1. Ag2HgSiO4 (Fmm2, #42), (100) slab, terminated by half a layer of Ag, with O beneath: r2SCAN surface energy 0.48 J/m2